Simulation summary

Formula	System	Theory	Remark	Result
pristine TiN(100)	reaction EtSH → SEt* + H* (by S-H scission, on the surface's metal atoms; EtSH = ethanethiol), supercell area 1.16 nm², p_gas = 10 Pa	transition-state theory on optB88-vdW//r²SCAN+rVV10	r2SCAN+rVV10 missed its lab check on sticking probabilities; a structure isn't fully relaxed; assumes that the H is carried off	log10 of the site-normalized net reaction rate in s⁻¹ at 150 °C, with competing channels neglected 3.7; log10 of the site-normalized net reaction rate in s⁻¹ at 250 °C, with competing channels neglected 3.1; log10 of the site-normalized net reaction rate in s⁻¹ at 350 °C, with competing channels neglected 2.8; log10 of the site-normalized net reaction rate in s⁻¹ at 450 °C, with competing channels neglected 2.6
amorphous SiO2 with 4.1 OH/nm²	reaction Ru(PhEt)(Et-chd) → Ru(PhEt)* + Et-chd (Ru(PhEt)(Et-chd) = (1-ethyl-1,4-cyclohexadiene)(ethylbenzene)ruthenium) at a full inhibitor layer of (dimethylamino)trimethylsilane (bound by SiMe3(NMe2) + H* → SiC3H9* + C2H7N; 2.8 per nm²), less one molecule per cell,, supercell area 1.45 nm², p_gas = 10 Pa	transition-state theory on HSE06-D3(BJ)//r²SCAN+rVV10	not checked against measurements; a spectator ligand has slipped on or left its metal; from a constrained structure, not a true saddle; one patch of a glass that a learned potential made; the constraint may raise the top; the slab has a lower form; the top is only rough; with estimated vibrations	log10 of the site-normalized net reaction rate in s⁻¹ at 150 °C, with competing channels neglected -28.5; log10 of the site-normalized net reaction rate in s⁻¹ at 250 °C, with competing channels neglected -23.5; log10 of the site-normalized net reaction rate in s⁻¹ at 350 °C, with competing channels neglected -20.0
β-Si3N4(0001) slab carrying 6.0 OH and 6.0 NH surface groups per nm²	reaction O-H* + Hf(OtBu)4 → O-Hf(OtBu)3* + tBuOH (Hf(OtBu)4 = tetrakis(tert-butoxo)hafnium), supercell area 1.50 nm², p_gas = 10 Pa	transition-state theory on rev-vdW-DF2//r²SCAN+rVV10	this method missed its lab check on sticking probabilities; the slab has a lower form	log10 of the site-normalized net reaction rate in s⁻¹ at 150 °C, with competing channels neglected -2.1; log10 of the site-normalized net reaction rate in s⁻¹ at 250 °C, with competing channels neglected -3.0; log10 of the site-normalized net reaction rate in s⁻¹ at 350 °C, with competing channels neglected -3.6; log10 of the site-normalized net reaction rate in s⁻¹ at 450 °C, with competing channels neglected -4.0
amorphous Al2O3 with 7.2 OH/nm²	reaction Mo(MeCp)(CO)2(NO) → Mo(MeCp)(CO)(NO)* + CO (Mo(MeCp)(CO)2(NO) = dicarbonyl(methylcyclopentadienyl)(nitrosyl)molybdenum) at a full inhibitor layer of aniline (bound by aniline + OH* → C6H6N* + H2O; 4.5 per nm²), supercell area 1.11 nm², p_gas = 10 Pa	transition-state theory on rev-vdW-DF2//r²SCAN+rVV10	not checked against measurements; a structure isn't fully relaxed; a surface atom is drawn up, over an unknown barrier; from a constrained structure, not a true saddle; one patch of a glass that a learned potential made; the final products' energy is unknown; the slab has a lower form; with estimated vibrations	log10 of the site-normalized net reaction rate in s⁻¹ at 150 °C, with competing channels neglected -73.9; log10 of the site-normalized net reaction rate in s⁻¹ at 250 °C, with competing channels neglected -60.3; log10 of the site-normalized net reaction rate in s⁻¹ at 350 °C, with competing channels neglected -51.0
clean W(110)	reaction Ru(tmm)(CO)3 → C7H5O3Ru* + H* (by C-H scission; Ru(tmm)(CO)3 = tricarbonyl(trimethylenemethane)ruthenium) at a full inhibitor layer of butylphosphonic acid (bound by BuPO3H2 → PC4H10O3* + ½ H2; 5.4 per nm²), supercell area 1.48 nm², p_gas = 10 Pa	transition-state theory on optB88-vdW//r²SCAN+rVV10	not checked against measurements; from a constrained structure, not a true saddle; the final products' energy is unknown; the inhibitors move aside, over an unknown barrier; with estimated vibrations	log10 of the site-normalized net reaction rate in s⁻¹ at 150 °C, with competing channels neglected -56.7; log10 of the site-normalized net reaction rate in s⁻¹ at 250 °C, with competing channels neglected -46.5; log10 of the site-normalized net reaction rate in s⁻¹ at 350 °C, with competing channels neglected -39.6
bare Ru(0001)	reaction HfCl4 → HfCl3* + Cl* at a full inhibitor layer of diethyl disulfide (bound by Et2S2 → 2 C2H5S*; 2.5 per nm²), 1.57 nm² cell, gas at 10 Pa	transition-state theory on rev-vdW-DF2//r²SCAN+rVV10	not checked against measurements; the inhibitors move aside, over an unknown barrier; the product can fall back, so it assumes a further step that takes 1 s; the top may be a constrained point on the way into the layer; with estimated vibrations	log10 of the site-normalized net reaction rate in s⁻¹ at 150 °C, with competing channels neglected -4.8; log10 of the site-normalized net reaction rate in s⁻¹ at 250 °C, with competing channels neglected -5.6; log10 of the site-normalized net reaction rate in s⁻¹ at 350 °C, with competing channels neglected -6.8
clean Cu(111)	reaction Ru(EtCp)2 → C14H17Ru* + H* (by C-H scission; Ru(EtCp)2 = bis(ethylcyclopentadienyl)ruthenium) at a full inhibitor layer of methanethiol (bound by MeSH → CH3S* + ½ H2; 6.1 per nm²), supercell area 1.48 nm², p_gas = 10 Pa	transition-state theory on optB88-vdW//r²SCAN+rVV10	not checked against measurements; a surface atom is drawn up, over an unknown barrier; an unconfirmed saddle; assumes that the H is carried off; with estimated vibrations	log10 of the site-normalized net reaction rate in s⁻¹ at 150 °C, with competing channels neglected -13.3; log10 of the site-normalized net reaction rate in s⁻¹ at 250 °C, with competing channels neglected -10.9; log10 of the site-normalized net reaction rate in s⁻¹ at 350 °C, with competing channels neglected -9.2
amorphous HfO2 with 6.7 OH/nm²	reaction O-H* + Hf(MeCp)2Me(OMe) → O-Hf(MeCp)2(OMe)* + CH4 (Hf(MeCp)2Me(OMe) = methoxo(methyl)bis(methylcyclopentadienyl)hafnium) at a full inhibitor layer of bis(dimethylamino)dimethylsilane (bound by SiMe2(NMe2)2 + H* → SiC4H12N* + C2H7N; 1.7 per nm²), supercell area 1.19 nm², p_gas = 10 Pa	transition-state theory on rev-vdW-DF2//r²SCAN+rVV10	not checked against measurements; a surface atom is drawn up, over an unknown barrier; an unconfirmed saddle; one patch of a glass that a learned potential made; the separated products may be too high; with estimated vibrations	log10 of the site-normalized net reaction rate in s⁻¹ at 150 °C, with competing channels neglected -23.0; log10 of the site-normalized net reaction rate in s⁻¹ at 250 °C, with competing channels neglected -19.5; log10 of the site-normalized net reaction rate in s⁻¹ at 350 °C, with competing channels neglected -17.2
clean Mo(110)	reaction MoO2Cl2 → MoOCl2* + O* at a full inhibitor layer of acetylacetone (enol) (bound by Hacac → C5H7O2* + ½ H2; 3.3 per nm²), supercell area 1.54 nm², p_gas = 10 Pa	transition-state theory on optB88-vdW//r²SCAN+rVV10	not checked against measurements; from a constrained structure, not a true saddle; the adsorbed precursor is ionized, so this holds only at about one per cell; the inhibitors move aside, over an unknown barrier; the product can fall back, so it assumes a further step that takes 1 s; the top may be a constrained point on the way into the layer; with estimated vibrations	log10 of the site-normalized net reaction rate in s⁻¹ at 250 °C, with competing channels neglected -1.6; log10 of the site-normalized net reaction rate in s⁻¹ at 400 °C, with competing channels neglected -2.4; log10 of the site-normalized net reaction rate in s⁻¹ at 550 °C, with competing channels neglected -4.5